{"compound": "Sb-doped diamond (Fd-3m) with [Sb] = 2.8×10²¹ cm⁻³ (1.56 at.% on C sites)", "system": "periodic dopants in the neutral charge state, lattice vectors of the r2SCAN-relaxed undoped host, spin-orbit effects omitted", "method": "r²SCAN", "remark": "not checked against measurements", "doping shift ΔEv of the lowest-energy component of the split VB edge [eV]": -1.755, "VBM spectral weight (lowest split component) [%]": 8, "shift of the second-lowest VBM sublevel (doped − undoped) [eV]": 0.141, "spectral weight carried by the second-lowest component of the split valence band maximum [%]": 88}
{"compound": "a single Mn adatom on bare RuO2(110)", "system": "unreacted with the surface", "method": "RPBE", "remark": "the same calculation in r2SCAN+rVV10 missed its lab check; the slab's magnetism may be an artefact", "binding energy relative to the free atom (positive = bound) [eV]": 3.15}
{"compound": "clean (111) surface of CuO", "system": "ligand transfer O* + Hacac → O-H* + acac*, which hands acac to a top Cu atom (originally bonded to 3 O), 1.39 nm² surface cell", "method": "r2SCAN+rVV10", "remark": "not checked against measurements; r2SCAN+rVV10 distorts this crystal's cell", "adsorption energy of the reactant in the initial state, negative when bound [eV]": -1.34, "energy of the product relative to the separated reactants [eV]": -1.82, "reaction energy for the most stable surface form found, from separated reactants to product [eV]": -2.32}
{"compound": "magnesium oxide (MgO)", "system": "titanium atom occupying a magnesium lattice site, charge 0, spin 1, about C2h symmetry, nucleus: O with 6 Mg at 2.10 to 2.11 Å, 4.7 Å from the atom with the most spin, mean of 12 alike", "method": "r2SCAN on HSE06 geometries", "¹⁷O quadrupolar coupling constant CQ [MHz]": 0.09, "integrated spin magnetization in the atom's Voronoi volume [electrons]": 0.001}
{"compound": "Si(111), with one H on each top Si atom, after 5.2 exchanges per nm² of H for F", "system": "one impact of a neutral 50 eV Ar atom, incident along the normal, on a line that passes 1.28 Å from F 1.6 Å above the top and 1.25 Å from Si 0.1 Å below the top, slab at 0 K", "method": "r2SCAN molecular dynamics", "remark": "one trajectory, not a mean", "Ar projectile depth at deepest penetration (from the topmost host atom, positive downward) [Å]": 5.69, "distance of closest approach between the projectile and any F atom [Å]": 1.63, "distance of closest approach between the projectile and any H atom [Å]": 2.64, "distance of closest approach between the projectile and any Si atom [Å]": 1.64, "maximum Si recoil energy in the slab [eV]": 8.06, "maximum F recoil energy in the slab [eV]": 8.29}
{"compound": "C", "space_group": "Fd-3m", "system": "interstitial Na at the Lomer edge dislocation, Burgers vector 1/2⟨110⟩, line along ⟨110⟩, glide plane (001), core structure: 5/7 ring, one defect per 10.1 Å of line", "method": "r²SCAN", "remark": "this method missed its lab check in Si; the crystal between the cell's cores is strongly sheared", "defect–dislocation binding energy at midgap EF, q = 0 at the core and q = +1 in the bulk, positive for attraction [eV]": 10.11, "Eb to the dislocation (q = +1, Eb > 0 attractive) [eV]": 9.44, "Eb to the dislocation (q = 0, Eb > 0 attractive) [eV]": 11.11, "Eb to the dislocation (q = -1, Eb > 0 attractive) [eV]": 12.53}
{"compound": "isolated Sn adatom at the B-type step (triangular microfacet) on Cu(111)", "method": "GGA-PBEsol", "remark": "the same calculation in r2SCAN+rVV10 missed its lab check on metal adatoms", "ΔE_ads at the bottom of the step, from the free atom (negative for exothermic adsorption) [eV]": -4.513}
{"compound": "a-In-Zn-O (cation ratio In:Zn = 1:5)", "system": "Zn atom (bonded to 4 O; 3.10 Å from the defect) at interstitial H (charge -1; as a hydroxyl; nearest metals Zn at 2.5 Å, Zn at 2.5 Å, Zn at 2.5 Å, Zn at 2.6 Å and Zn at 3.1 Å)", "method": "HSE06 on r2SCAN geometries", "remark": "such values missed their lab check; a learned potential made the glass; it may ionize in a larger cell; metals trap two of the electrons, and in HSE06 such forms are almost never as stable as charge +1", "⁶⁷Zn quadrupolar coupling constant C_Q [MHz]": 15.3}
{"compound": "orthorhombic hafnia (HfO2)", "space_group": "Pca2_1", "system": "strontium atom occupying a hafnium lattice site adjacent to a strontium atom occupying a hafnium lattice site, spin-1/2 center with charge -1 and roughly C1 symmetry", "method": "DD-PBE0 on HSE06 geometries", "remark": "the electron may be partly the host's own", "total spin population on the Hf atoms [electrons]": -0.01, "total spin population on the O atoms [electrons]": 0.99, "total spin population on the Sr atoms [electrons]": 0.02}
{"compound": "pristine rutile SnO2(110) after adsorption of 3.1 HF/nm²", "system": "1.29 nm² surface cell", "method": "rev-vdW-DF2//r2SCAN+rVV10", "remark": "sensitive to the slab's thickness", "shift of the vacuum level from the unmodified surface, relative to the potential deep in the slab [eV]": 0.19}
{"compound": "surface step Si2H6* → SiH3SiH2* + H* on the Si-terminated (011) facet of MnP-structured RhSi (axis convention b < a < c) at 12.6 Si/nm² precoverage", "system": "surface cell area 1.58 nm²", "method": "r2SCAN+rVV10//rev-vdW-DF2", "remark": "the same calculation in rev-vdW-DF2 missed its lab check on clean surfaces' barriers; the search may have missed a lower arrangement of the layer; the clean surface was searched harder than the layer; it binds differently on the clean surface", "transition-state energy relative to that on the clean surface, both referenced to the gas phase [eV]": 0.89}
{"compound": "water-induced Ge–Si bond scission in aqueous GeH2(SiH3)-SiH3 (a molecular model of SiGe)", "system": "without additional explicit water molecules, etchant 1 mol L⁻¹, direct path (no adduct)", "method": "DLPNO-CCSD(T)/CBS//B3LYP-D4 plus ωB97M-V/SMD solvation", "remark": "this method missed its lab check; the change with temperature is unreliable; ωB97M-V's barriers for Ge and SiGe are far above those from measured etch rates", "log10 of the per-bond transition state theory rate in s⁻¹ at 80 °C in pure H2O": -21.8, "log10 of the per-bond transition state theory rate in s⁻¹ at 160 °C in pure H2O": -16.1}
{"compound": "CH3C(C)CH3 adsorbed on Al-terminated D023-ZrAl3(110)", "method": "r2SCAN+rVV10//rev-vdW-DF2", "remark": "the same calculation in rev-vdW-DF2 missed its lab check", "formation energy w.r.t. CH4(g) + H2(g) [eV]": 3.78}
{"compound": "aluminum nitride (AlN)", "system": "hafnium atom occupying an aluminum lattice site adjacent to a lithium atom occupying an aluminum lattice site, charge 0, spin 1/2, about C1 symmetry, nucleus: N with 4 Al at 1.88 to 1.90 Å, 2.91 Å from the atom with the most spin", "method": "HSE", "¹⁴N HFC principal value Aii (lowest in magnitude) [MHz]": 0.82, "nitrogen-14 hyperfine interaction tensor eigenvalue with the middle absolute value [MHz]": 0.83, "principal ¹⁴N hyperfine coupling constant of largest magnitude [MHz]": 7.38, "core spin-polarisation contribution to the ¹⁴N Fermi contact term [MHz]": -2.01}
{"compound": "additional S atom in a-TiSi", "system": "single model, ground-state site, Ti neighbours (2.36, 2.39, 2.41, 2.43, 2.50 Å)", "method": "r²SCAN", "remark": "a most stable site has a host atom moved to another place, and a lower one may have been missed; a learned potential made the glass", "Bader atomic charge q(S) [e]": -1.30, "S partial volume (approx.) [Å^3]": 8.3, "Δr_max over all host atoms (found for Si) [Å]": 2.80}
{"compound": "rock-salt-structured BaO with Ba-site Mg substitution (2 in 16 f.u.)", "system": "one quasirandom supercell, unstressed, monoclinic Cm, pseudocubic a ≤ b ≤ c, single domain at T = 0 K under constant strain", "method": "DFT-LDA", "remark": "the same calculation in r2SCAN+rVV10 missed its lab check; the cell is polar, so this may be a frozen ferroelectric's response", "orientationally averaged static dielectric constant": 30.7, "static relative permittivity along the a axis": 31.3, "static dielectric constant along b": 31.3, "static εr along c": 29.6}